Simulation summary

According to PBE+D3(BJ), Ga3In3S2Se4 (Cm, no. 8) has a mean separation ⟨d⟩ between gallium and its 4 closest neighbors of 2.509 Å.